DFT results

crystal; method; remark; result
amorphous In_2Ga_3Zn_1O_x; hybrid DFT (HSE06); "a learned potential made the glass; this method's gaps are too narrow, to judge by measurements; larger cells give narrower gaps"; calculated Eg with tail states 2.67 eV
amorphous-phase GeO2; PBEsol on r2SCAN+rVV10 cells; a learned potential made the glass; calculated band gap measured between the tail-state edges 3.39 eV
amorphous In2O3; TASK; "a learned potential made the glass; this method's gaps are too narrow, to judge by measurements; larger cells give narrower gaps"; calculated Eg with tail states 1.95 eV
amorphous gallium-zinc oxide with a cation ratio of Ga:Zn = 2:1; HISS; "a learned potential made the glass; larger cells give narrower gaps"; calculated Eg with tail states 4.05 eV
amorphous In_1Ga_3Zn_6O_x; hybrid DFT (HSE06); "a learned potential made the glass; this method's gaps are too narrow, to judge by measurements; larger cells give narrower gaps"; calculated Eg with tail states 2.63 eV
amorphous In-Ga-Zn oxide (In:Ga:Zn = 2:1:1); hybrid DFT (HSE06); "a learned potential made the glass; this method's gaps are too narrow, to judge by measurements; larger cells give narrower gaps"; calculated Eg with tail states 2.33 eV
amorphous In-Ga-Zn oxide (In:Ga:Zn = 1:1:4); TASK; "a learned potential made the glass; this method's gaps are too narrow, to judge by measurements; larger cells give narrower gaps"; calculated Eg with tail states 2.15 eV
amorphous In_1Sn_1Zn_1O_x; TASK; "a learned potential made the glass; not checked against measurements; this method's gaps are too narrow, to judge by measurements on In-Ga-Zn oxides; larger cells give narrower gaps"; calculated Eg with tail states 1.87 eV
amorphous InGaZnO4 of low density (5.24 g/cm³); DD-RSH-CAM (Thomas-Fermi range); "a learned potential made the glass; this method's gaps are too wide, to judge by measurements; larger cells give narrower gaps"; calculated Eg with tail states 4.56 eV
amorphous Sn-Zn oxide (Sn:Zn = 1:1); TASK; "a learned potential made the glass; not checked against measurements; this method's gaps are too narrow, to judge by measurements on In-Ga-Zn oxides; larger cells give narrower gaps"; calculated Eg with tail states 2.05 eV
amorphous In-Ga-Zn oxide (In:Ga:Zn = 3:1:2); TASK; "a learned potential made the glass; this method's gaps are too narrow, to judge by measurements; larger cells give narrower gaps"; calculated Eg with tail states 2.02 eV
amorphous indium-hafnium oxide with a cation ratio of In:Hf = 5:1; DD-RSH-CAM (Thomas-Fermi range); "a learned potential made the glass; not checked against measurements; this method's gaps are too wide, to judge by measurements on In-Ga-Zn oxides; larger cells give narrower gaps"; calculated Eg with tail states 3.86 eV